Computed values

| crystal | system | method | remark | result |
|---|---|---|---|---|
| amorphous oxide of In and Zn in the atomic ratio 2:1 | O atom (bonded to 1 In and 3 Zn; 2.82 Å from the defect) at interstitial H (charge -1; as H on metal; nearest metals In at 1.8 Å, In at 2.0 Å, Zn at 2.9 Å, Zn at 3.1 Å and In at 3.4 Å) | r2SCAN meta-GGA | not checked against measurements; a learned potential made the glass; usually not the lowest form at this charge; without the cell's charged background, about 0.2 eV higher per unit of positive charge; with the core hole its sign may differ | initial-state O 1s core-level shift (CLS) from the mean O binding energy in the defect-free film -0.10 eV; O 1s binding energy shift in the initial-state approximation, relative to the same atom without the defect -0.03 eV |
| amorphous In-Ga-Zn-O (In:Ga:Zn = 1:4:1) | O atom (bonded to 2 Ga and 2 Zn; 2.87 Å from the defect) at interstitial H (charge +1; as a hydroxyl; nearest metals Ga at 2.3 Å, Zn at 2.4 Å, Zn at 2.4 Å, Ga at 2.7 Å and Ga at 3.0 Å) | r2SCAN meta-GGA | not checked against measurements; a learned potential made the glass; without the cell's charged background, about 0.2 eV higher per unit of positive charge; with the core hole its sign may differ | initial-state O 1s core-level shift (CLS) from the mean O binding energy in the defect-free film 0.30 eV; O 1s binding energy shift in the initial-state approximation, relative to the same atom without the defect -0.13 eV |
| amorphous In-Ga-Zn-O (In:Ga:Zn = 2:1:3) | O atom (bonded to 1 In, 2 Ga and 1 Zn; 3.25 Å from the defect) at interstitial H (charge +1; as a hydroxyl; nearest metals In at 2.5 Å, In at 2.6 Å, Ga at 2.6 Å, Zn at 2.7 Å and In at 2.7 Å) | r2SCAN meta-GGA | not checked against measurements; a learned potential made the glass; without the cell's charged background, about 0.2 eV higher per unit of positive charge; with the core hole its sign may differ | initial-state O 1s core-level shift (CLS) from the mean O binding energy in the defect-free film 0.66 eV; O 1s binding energy shift in the initial-state approximation, relative to the same atom without the defect -0.01 eV |
| amorphous oxide of Ga and Zn in the atomic ratio 2:1 | O atom (bonded to 2 Ga and 1 Zn; 3.87 Å from the defect) at interstitial H (charge -1; as a hydroxyl; nearest metals Ga at 2.5 Å, Ga at 2.7 Å, Ga at 3.1 Å, Ga at 3.3 Å and Ga at 3.3 Å) | r2SCAN meta-GGA | not checked against measurements; a learned potential made the glass; metals trap two of the electrons; includes a lasting rearrangement of the glass; without the cell's charged background, about 0.2 eV higher per unit of positive charge; with the core hole its sign may differ | initial-state O 1s core-level shift (CLS) from the mean O binding energy in the defect-free film 0.02 eV; O 1s binding energy shift in the initial-state approximation, relative to the same atom without the defect -0.10 eV |
| amorphous oxide of Ga and Zn in the atomic ratio 1:1 | O atom (bonded to 2 Ga and 2 Zn; to 1 Ga and 2 Zn without the defect; 3.14 Å from the defect) at an O vacancy (charge +2; the missing O was bonded to 2 Ga and 1 Zn; nearest metals Zn at 1.8 Å, Ga at 2.0 Å, Ga at 2.4 Å, Ga at 3.0 Å and Zn at 3.2 Å) | r2SCAN meta-GGA | not checked against measurements; a learned potential made the glass; without the cell's charged background, about 0.2 eV higher per unit of positive charge; with the core hole its sign may differ | initial-state O 1s core-level shift (CLS) from the mean O binding energy in the defect-free film 0.61 eV; O 1s binding energy shift in the initial-state approximation, relative to the same atom without the defect 0.47 eV |
| amorphous In-Ga-Zn-O (In:Ga:Zn = 3:2:1) | O atom (bonded to 2 Ga and 2 Zn; 2.31 Å from the defect) at an O vacancy (charge +2; the missing O was bonded to 2 In, 1 Ga and 1 Zn; nearest metals In at 2.3 Å, In at 2.3 Å, Ga at 2.3 Å, Zn at 2.4 Å and Ga at 3.6 Å) | r2SCAN meta-GGA | not checked against measurements; a learned potential made the glass; includes a lasting rearrangement of the glass; without the cell's charged background, about 0.2 eV higher per unit of positive charge; with the core hole its sign may differ | initial-state O 1s core-level shift (CLS) from the mean O binding energy in the defect-free film 1.27 eV; O 1s binding energy shift in the initial-state approximation, relative to the same atom without the defect 0.87 eV |
| low-density amorphous InGaZnO4 (5.53 g/cm³) | O vacancy (charge 0) | r2SCAN meta-GGA | not checked against measurements; a learned potential made the glass; with the core hole its sign may differ; some sites may ionize in a larger cell; some sites include a lasting rearrangement of the glass | initial-state O 1s core-level shift (CLS) in binding energy versus the same atoms in the pristine host, averaged first over O within a 4 Å radius of the defect and then over 32 defect sites -0.01 eV; minimum over 32 defect sites of the mean initial-state O 1s core-level binding-energy shift of O atoms within 4 Å of the defect, relative to the same atoms without the defect -0.20 eV; initial-state O 1s binding energy shift (averaged over O atoms within 4 Å of the defect, relative to the same atoms in the defect-free structure, maximum of 32 sites) 0.31 eV; spread (1σ) of the initial-state O 1s BE shift among 32 sites, each the average over O atoms within 4 Å of the defect, relative to the same atoms in the defect-free structure 0.10 eV |
| amorphous In-Ga-Zn-O (In:Ga:Zn = 1:2:1) | O atom (bonded to 2 Ga and 1 Zn; 2.45 Å from the defect) at interstitial H (charge -1; as a hydroxyl; nearest metals Ga at 2.3 Å, Ga at 2.3 Å, Zn at 2.8 Å, Zn at 3.0 Å and In at 3.0 Å) | r2SCAN meta-GGA | not checked against measurements; a learned potential made the glass; metals trap two of the electrons, and in HSE06 such forms are almost never as stable as charge +1; includes a lasting rearrangement of the glass; without the cell's charged background, about 0.2 eV higher per unit of positive charge; with the core hole its sign may differ | initial-state O 1s core-level shift (CLS) from the mean O binding energy in the defect-free film -0.49 eV; O 1s binding energy shift in the initial-state approximation, relative to the same atom without the defect -0.32 eV |
| amorphous In-Ga-Zn oxide (In:Ga:Zn = 2:3:1) | O atom (bonded to 2 In and 1 Ga; 3.30 Å from the defect) at an O vacancy holding one H (charge -1; as H on metal; the missing O was bonded to 3 In and 1 Ga; nearest metals Ga at 2.0 Å, In at 2.3 Å, In at 2.3 Å, In at 2.4 Å and Ga at 2.8 Å) | r2SCAN meta-GGA | not checked against measurements; a learned potential made the glass; it may ionize in a larger cell; metals trap two of the electrons, and in HSE06 such forms are almost never as stable as charge +1; includes a lasting rearrangement of the glass; without the cell's charged background, about 0.2 eV higher per unit of positive charge; with the core hole its sign may differ | initial-state O 1s core-level shift (CLS) from the mean O binding energy in the defect-free film -0.42 eV; O 1s binding energy shift in the initial-state approximation, relative to the same atom without the defect -0.28 eV |